YAG garnet, Al-site vanadium, 16a site, CN = 6 (O), d_avg = 1.92 Å | DD-RSH-CAM | distance from the V atom to its nearest neighbour, O (charge -1): 2.11 Å | displacement of the V atom from the lattice site (charge -1): 0.00 Å | distance from the V atom to its nearest neighbour, O (charge -2): 2.11 Å | displacement of the V atom from the lattice site (charge -2): 0.01 Å